{"formula": "SrMoF6", "sg": "C2/m", "case": "+0.75% biaxial strain in the (100) plane", "xc": "DFT-PBEsol", "maximum first-shell bond length around fluorine [Å]": 1.973, "ε_⊥ (normal to the (100) plane) [%]": -0.962}
{"formula": "monoclinic K₂CoF₂Br₂", "sg": "C2/m", "case": "ε_biax = -1% in the (001) plane", "xc": "DFT-HSE06", "maximum first-shell bond length around fluorine [Å]": 1.920, "ε_⊥ (normal to the (001) plane) [%]": 0.929}
{"formula": "ferruccite (sodium tetrafluoroborate)", "sg": "Cmcm", "case": "P = 3 GPa", "xc": "DFT-HSE06", "maximum first-shell bond length around fluorine [Å]": 1.394, "volume change [%]": -9.240}
{"formula": "CsBrF2", "sg": "Pnnm", "case": "at 6 GPa", "xc": "DFT-r2SCAN", "maximum first-shell bond length around fluorine [Å]": 1.962, "volume change [%]": -25.76}
{"formula": "monoclinic NaLiAu₂F₈", "sg": "C2/m", "case": "ε_biax = +1.2% in the (001) plane", "xc": "DFT-HSE06", "maximum first-shell bond length around fluorine [Å]": 1.930, "ε_⊥ (normal to the (001) plane) [%]": -0.856}
{"formula": "orthorhombic Rb₂VCl₃F", "sg": "Immm", "xc": "DFT-HSE06", "remark": "not the ground state", "maximum first-shell bond length around fluorine [Å]": 2.114}
{"formula": "orthorhombic chlorotrifluoromethane", "sg": "Cmc2₁", "xc": "HSE06+D3", "maximum first-shell bond length around fluorine [Å]": 1.334}
{"formula": "LaGeN2F", "sg": "Cmcm", "xc": "DFT-HSE06", "maximum first-shell bond length around fluorine [Å]": 3.161}
{"formula": "monoclinic lithium fluorosulfonate", "sg": "C2/m", "case": "ε_biax = +1.5% in the (001) plane", "xc": "r2SCAN+D3(BJ)", "maximum first-shell bond length around fluorine [Å]": 1.572, "ε_⊥ (normal to the (001) plane) [%]": -0.652}
{"formula": "monoclinic seleninyl fluoride", "sg": "P2₁/m", "case": "P = 1 GPa", "xc": "HSE06+D3", "maximum first-shell bond length around fluorine [Å]": 1.756, "volume change [%]": -8.813}
{"formula": "triclinic K₃ZnF₆", "sg": "P1̄", "case": "ε_biax = -3% in the (001) plane", "xc": "DFT-r2SCAN", "maximum first-shell bond length around fluorine [Å]": 1.983, "ε_⊥ (normal to the (001) plane) [%]": 3.924}
{"formula": "orthorhombic Ca₄TeSeF₄", "sg": "Cmmm", "case": "ε_biax = +3% in the (001) plane", "xc": "DFT-HSE06", "maximum first-shell bond length around fluorine [Å]": 2.366, "ε_⊥ (normal to the (001) plane) [%]": -2.267}